Computed values

Ir1 O4 Sr1 in C2/c, no. 15 was studied in r²SCAN, where its lattice constant a equals 5.394 Å, its lattice constant b equals 13.21 Å, its lattice constant c equals 5.027 Å, its density equals 6.378 g/cm³, its mean distance to the nearest neighbour equals 1.996 Å and its β of the conventional cell equals 91.98 °.
Within r²SCAN, Cu-site Zn (Zn_Cu) (next to 4 Cu, 4 Mg and 4 Pd) in Cu3 Mg2 Pd3 in Pmmm, no. 47 (1 of 12 replaced) is found to have a lattice constant a of 3.896 Å, a lattice constant b of 4.018 Å, a lattice constant c of 7.156 Å, a mean distance from the doped site to its 12 nearest neighbours of 2.726 Å and a change in volume per atom of 0.484 %.
Within r²SCAN, Li substituting for Cd in Mg2CdZn2O5 in I-4m2 (1 in 5) is found to have a lattice constant a of 3.261 Å, a lattice constant c of 23.31 Å, a mean distance from the doped site to its 4 nearest neighbours of 2.033 Å and a change in volume per atom of -1.631 %.
Ni substituting for Co in MoRuCoAl9 in R3 (1 in 4) was studied in r²SCAN, where its lattice constant a equals 4.867 Å, its lattice constant c equals 25.38 Å and its mean distance from the doped site to its 12 nearest neighbours equals 2.679 Å.
Ga5 In1 P3 Sb3 in P1, no. 1 was studied in r²SCAN, where its lattice constant a equals 4.152 Å, its lattice constant b equals 7.187 Å and its lattice constant c equals 10.98 Å.
Within r²SCAN, Zn substituting for In in Y2IrIn in P4/mmm (1 in 8) is found to have a lattice constant a of 3.447 Å, a lattice constant c of 7.787 Å, a mean distance from the doped site to its 14 nearest neighbours of 3.402 Å and a change in volume per atom of -1.027 %.
Se-site As (As_Se) (site 3 of 4) in Hf3 Se8 Ti1 in P2/m, no. 10 (4.17% As doping) was studied in r2SCAN+D3(BJ), where its lattice constant a equals 8.851 Å, its lattice constant b equals 3.697 Å, its lattice constant c equals 8.853 Å, its mean distance from the doped site to its 3 nearest neighbours equals 2.629 Å and its change in volume per atom equals -1.295 %.
Ag2 Ge1 Si1 Sr1 in I4mm, no. 107 was studied in r²SCAN, where its lattice constant a equals 4.417 Å and its lattice constant c equals 10.66 Å.
B4 Ru1 W1 in P6̄m2, no. 187 was studied in r²SCAN, where its lattice constant a equals 2.917 Å and its lattice constant c equals 7.494 Å.
Hf substituting for Ta in Ta2Si in I4/mcm (1 in 16) was studied in r²SCAN, where its lattice constant a equals 6.185 Å, its lattice constant c equals 5.063 Å, its mean distance from the doped site to its 15 nearest neighbours equals 3.034 Å and its change in volume per atom equals 0.802 %.
Within GGA-PBEsol, Y-site La (La_Y) in Pd5 Te1 Y1 in P4/mmm, no. 123 (1 of 4 replaced) is found to have a lattice constant a of 4.155 Å, a lattice constant c of 7.296 Å, a mean distance from the doped site to its 12 nearest neighbours of 2.931 Å and a change in volume per atom of 1.115 %.
Ga-site Co (Co_Ga) (4-fold site) in Ga4 O8 V1 in C2/m, no. 12 (1 of 8 replaced) was studied in r²SCAN, where its lattice constant a equals 12.25 Å, its lattice constant b equals 3.031 Å, its lattice constant c equals 9.441 Å, its mean distance from the doped site to its 4 nearest neighbours equals 1.897 Å and its change in volume per atom equals 0.196 %.
Within r2SCAN+rVV10, S-site Ru (Ru_S) (site 2 of 3) in Hf1 S3 in P2₁/m, no. 11 (4.17% Ru doping) is found to have a lattice constant a of 5.119 Å, a lattice constant b of 3.613 Å, a lattice constant c of 8.966 Å, a mean distance from the doped site to its nearest neighbour of 2.257 Å and a change in volume per atom of 0.643 %.
B-site O (O_B) in B4 Mo1 Ti1 in P6/mmm, no. 191 (1 of 16 replaced) was studied in r²SCAN, where its lattice constant a equals 3.053 Å, its lattice constant c equals 6.543 Å, its mean distance from the doped site to its 3 nearest neighbours equals 1.915 Å and its change in volume per atom equals 2.604 %.
Within r²SCAN, Pt-site Li (Li_Pt) in H5 K3 Pt1 in P4/mbm, no. 127 (1 of 4 replaced) is found to have a lattice constant a of 7.338 Å, a lattice constant c of 5.820 Å, a mean distance from the doped site to its 4 nearest neighbours of 1.770 Å and a change in volume per atom of 1.479 %.
Within r²SCAN, Mg3 Y2 in P4/mmm, no. 123 is found to have a lattice constant a of 3.765 Å and a lattice constant c of 18.82 Å.
Al-site Ge (Ge_Al) (next to 4 P) in Al2 In3 N1 P4 in Cm, no. 8 (1 of 6 replaced) was studied in r²SCAN, where its lattice constant a equals 6.807 Å, its lattice constant b equals 3.926 Å, its lattice constant c equals 16.26 Å, its mean distance from the doped site to its 4 nearest neighbours equals 2.377 Å and its change in volume per atom equals 0.852 %.
Within HSE, Cs-site K (K_Cs) (10-fold site) in Cs3 F7 Ge1 in P4/mbm, no. 127 (16.7% K doping) is found to have a lattice constant a of 8.444 Å, a lattice constant c of 6.155 Å, a mean distance from the doped site to its 10 nearest neighbours of 3.030 Å and a change in volume per atom of -3.607 %.
As2 Ga3 N2 Y1 in Pmm2, no. 25 was studied in r²SCAN, where its lattice constant a equals 3.588 Å, its lattice constant b equals 7.999 Å, its lattice constant c equals 4.957 Å, its density equals 5.556 g/cm³, its mean distance to the nearest neighbour equals 2.139 Å and its mean distance from N to its 3 nearest neighbours equals 2.012 Å.
Within r²SCAN, Ni-site Cr (Cr_Ni) (site 2 of 2) in α-NiMoO₄ in C2/m, no. 12 (1 of 4 replaced) is found to have a lattice constant a of 9.503 Å, a lattice constant b of 8.698 Å, a lattice constant c of 7.697 Å, a mean distance from the doped site to its 6 nearest neighbours of 1.979 Å and a change in volume per atom of -0.399 %.
A sheet of Cu2SnCl6 was studied in r²SCAN, where its lattice constant a equals 6.410 Å and its height between the outermost atoms equals 2.870 Å.
Within r²SCAN, Fe2 Ni3 Pt2 in I4/mmm, no. 139 is found to have a lattice constant a of 2.670 Å and a lattice constant c of 24.58 Å.
Ti-site Sn (Sn_Ti) (site 3 of 3) in Se3 Ti2 in R3̄, no. 148 (6.25% Sn doping) was studied in r²SCAN, where its lattice constant a equals 6.343 Å, its lattice constant c equals 17.92 Å, its mean distance from the doped site to its 6 nearest neighbours equals 2.737 Å and its change in volume per atom equals 2.286 %.
N-site F (F_N) in In1 N1 (1 of 18 replaced) was studied in r²SCAN, where its lattice constant a equals 3.565 Å, its lattice constant c equals 5.781 Å, its mean distance from the doped site to its 4 nearest neighbours equals 2.365 Å and its change in volume per atom equals 2.018 %.
Fe4 Ni7 Pd1 in P1̄, no. 2 was studied in r²SCAN, where its lattice constant a equals 4.409 Å, its lattice constant b equals 5.037 Å and its lattice constant c equals 6.628 Å.
Within GGA-PBEsol, Ga-site Ge (Ge_Ga) (next to 4 P) in As3 Ga8 P3 Sb2 in Amm2, no. 38 (1 of 16 replaced) is found to have a lattice constant a of 4.055 Å, a lattice constant b of 8.100 Å, a lattice constant c of 22.52 Å, a mean distance from the doped site to its 4 nearest neighbours of 2.428 Å and a change in volume per atom of 0.579 %.
Within r²SCAN, Zr-site Ta (Ta_Zr) in Al3 Pd1 Zr2 in R3̄m, no. 166 (1 of 8 replaced) is found to have a lattice constant a of 5.317 Å, a lattice constant c of 12.56 Å, a mean distance from the doped site to its 16 nearest neighbours of 3.086 Å and a change in volume per atom of -1.459 %.
Ir2 Pd1 Zn4 in I4/mmm, no. 139 was studied in r²SCAN, where its lattice constant a equals 5.956 Å and its lattice constant c equals 5.922 Å.
Within r²SCAN, CaInAs in P4/nmm is found to have a lattice constant a of 4.202 Å, a lattice constant c of 9.275 Å, a density of 4.659 g/cm³, a mean distance to the nearest neighbour of 2.693 Å and a shortest distance between two atoms of 2.553 Å.
Within r²SCAN, Pd substituting for Ni in Ni3C in R-3c (1 in 24) is found to have a lattice constant a of 4.575 Å, a lattice constant c of 12.88 Å, a mean distance from the doped site to its 2 nearest neighbours of 2.022 Å and a change in volume per atom of 1.698 %.
Mn2AuS4 in Fd-3m was studied in GGA-PBEsol, where its lattice constant a equals 9.793 Å.
Within r²SCAN, As1 Ba2 Bi1 Hg1 in Cc, no. 9 is found to have a lattice constant a of 4.839 Å, a lattice constant b of 17.58 Å and a lattice constant c of 8.498 Å.